- ErS2 (space group P21/c): r²SCAN shifted to the HSE06 gap static index of refraction (electronic only) 2.91, ε∞ 8.46, 589 nm refractive index 3.24, birefringence in the long-wavelength limit 0.520, birefringence at 589 nm 0.849, threshold energy for direct absorption of 1 per micrometer 2.71 eV
- AlCa2O3Br (space group P4/nmm): r²SCAN+rVV10 shifted to the HSE06 gap static index of refraction (electronic only) 1.83, ε∞ 3.35, 589 nm refractive index 1.85, birefringence in the long-wavelength limit 0.020, birefringence at 589 nm 0.022, Abbe coefficient 48
- GaPb3Cl7 (space group C2/m): r²SCAN+rVV10 shifted to the HSE06 gap static index of refraction (electronic only) 2.10, ε∞ 4.40, 589 nm refractive index 2.18, birefringence in the long-wavelength limit 0.074, birefringence at 589 nm 0.088, Abbe coefficient 19
- HgTlNaS2 (space group C2/m): r²SCAN+rVV10 shifted to the HSE06 gap static index of refraction (electronic only) 2.63, ε∞ 6.92, 589 nm refractive index 3.35, birefringence in the long-wavelength limit 0.439, birefringence at 589 nm 1.198, threshold energy for direct absorption of 1 per micrometer 1.86 eV
- NpFeSr2O6 (space group P21/c): r²SCAN+U shifted to the HSE06 gap static index of refraction (electronic only) 2.21, ε∞ 4.87, 589 nm refractive index 2.41, birefringence in the long-wavelength limit 0.066, birefringence at 589 nm 0.180, threshold energy for direct absorption of 1 per micrometer 2.29 eV
- AuK2OH (space group P21/m): r²SCAN shifted to the HSE06 gap static index of refraction (electronic only) 1.98, ε∞ 3.91, 589 nm refractive index 2.15, birefringence in the long-wavelength limit 0.149, birefringence at 589 nm 0.288, Abbe coefficient 6.6
- LaO2H2I (space group P21/m): r²SCAN shifted to the HSE06 gap with spin–orbit coupling static index of refraction (electronic only) 2.01, ε∞ 4.03, 589 nm refractive index 2.06, birefringence in the long-wavelength limit 0.066, birefringence at 589 nm 0.072, Abbe coefficient 27
- CuClF4 (space group P2/c): r²SCAN+rVV10 shifted to the HSE06 gap static index of refraction (electronic only) 2.37, ε∞ 5.61, birefringence in the long-wavelength limit 1.118, birefringence at 589 nm 1.909, threshold energy for direct absorption of 1 per micrometer 1.46 eV, computed absorption onset relative to the band gap 0.00 eV
- NiRbAsCl6 (space group P312): r²SCAN+U+rVV10 shifted to the HSE06 gap static index of refraction (electronic only) 1.90, ε∞ 3.61, 589 nm refractive index 1.96, birefringence in the long-wavelength limit 0.046, birefringence at 589 nm 0.055, Abbe coefficient 20
- C6H18N8O6S2 (space group P-1): r²SCAN+rVV10 shifted to the HSE06 gap static index of refraction (electronic only) 1.74, ε∞ 3.02, 589 nm refractive index 1.77, birefringence in the long-wavelength limit 0.311, birefringence at 589 nm 0.348, Abbe coefficient 28
- PuCo2CsCl8 (space group R32): r²SCAN+U+rVV10 shifted to the HSE06 gap static index of refraction (electronic only) 1.70, ε∞ 2.90, 589 nm refractive index 1.73, birefringence in the long-wavelength limit 0.037, birefringence at 589 nm 0.040, Abbe coefficient 44
- C4H18B10N2 (space group C2/c): r²SCAN+rVV10 shifted to the HSE06 gap static index of refraction (electronic only) 1.87, ε∞ 3.50, 589 nm refractive index 1.93, birefringence in the long-wavelength limit 0.366, birefringence at 589 nm 0.440, Abbe coefficient 19
- N2AsF5 (space group P1): r²SCAN+rVV10 shifted to the HSE06 gap static index of refraction (electronic only) 1.37, ε∞ 1.89, 589 nm refractive index 1.38, birefringence in the long-wavelength limit 0.078, birefringence at 589 nm 0.080, Abbe coefficient 86
- Ca2BrClF2 (space group P4mm): r²SCAN+rVV10 shifted to the HSE06 gap static index of refraction (electronic only) 1.74, ε∞ 3.04, 589 nm refractive index 1.77, birefringence in the long-wavelength limit 0.039, birefringence at 589 nm 0.041, Abbe coefficient 49
- Ru3Ba2O8 (space group C2/m): r²SCAN shifted to the HSE06 gap static index of refraction (electronic only) 2.46, ε∞ 6.07, 589 nm refractive index 2.97, birefringence in the long-wavelength limit 0.541, birefringence at 589 nm 1.390, threshold energy for direct absorption of 1 per micrometer 1.95 eV
- Fe15O16 (space group P1): r²SCAN+U shifted to the HSE06 gap static index of refraction (electronic only) 2.30, ε∞ 5.29, 589 nm refractive index 2.10, birefringence in the long-wavelength limit 0.145, birefringence at 589 nm 0.595, threshold energy for direct absorption of 1 per micrometer 1.74 eV
- KAgSn2Cl6 (space group P1): r²SCAN+rVV10 shifted to the HSE06 gap static index of refraction (electronic only) 1.98, ε∞ 3.93, 589 nm refractive index 2.06, birefringence in the long-wavelength limit 0.075, birefringence at 589 nm 0.093, Abbe coefficient 18
- SnPb2CaSe4 (space group P2/m): r²SCAN+rVV10 shifted to the HSE06 gap static index of refraction (electronic only) 3.86, ε∞ 14.9, 589 nm refractive index 4.36, birefringence in the long-wavelength limit 0.125, birefringence at 589 nm 0.340, threshold energy for direct absorption of 1 per micrometer 0.74 eV
- CsRb2NbTe4 (space group I-42m): r²SCAN+rVV10 shifted to the HSE06 gap static index of refraction (electronic only) 2.38, ε∞ 5.66, 589 nm refractive index 2.90, birefringence in the long-wavelength limit 0.019, birefringence at 589 nm 0.051, threshold energy for direct absorption of 1 per micrometer 1.79 eV
- Ag3TlCs2Cl6 (space group P4/mmm): r²SCAN+rVV10 shifted to the HSE06 gap static index of refraction (electronic only) 1.81, ε∞ 3.27, 589 nm refractive index 1.86, birefringence in the long-wavelength limit 0.010, birefringence at 589 nm 0.009, threshold energy for direct absorption of 1 per micrometer 3.82 eV
- Pu2LiNa3S6 (space group C2/m): r²SCAN shifted to the HSE06 gap static index of refraction (electronic only) 2.41, ε∞ 5.82, 589 nm refractive index 3.04, birefringence in the long-wavelength limit 0.324, birefringence at 589 nm 1.041, threshold energy for direct absorption of 1 per micrometer 1.82 eV
- K3SbTe3 (space group P213): r²SCAN+rVV10 shifted to the HSE06 gap static index of refraction (electronic only) 2.33, ε∞ 5.45, 589 nm refractive index 2.68, threshold energy for direct absorption of 1 per micrometer 2.41 eV, computed absorption onset relative to the band gap 0.01 eV, threshold energy for direct absorption of 10 per micrometer 2.48 eV
- PuK2Cl4F2 (space group C2/m): r²SCAN+rVV10 shifted to the HSE06 gap static index of refraction (electronic only) 1.69, ε∞ 2.86, 589 nm refractive index 1.72, birefringence in the long-wavelength limit 0.110, birefringence at 589 nm 0.131, Abbe coefficient 30
- AgNaK2F4 (space group P2/m): r²SCAN shifted to the HSE06 gap static index of refraction (electronic only) 1.48, ε∞ 2.19, 589 nm refractive index 1.49, birefringence in the long-wavelength limit 0.005, birefringence at 589 nm 0.004, Abbe coefficient 68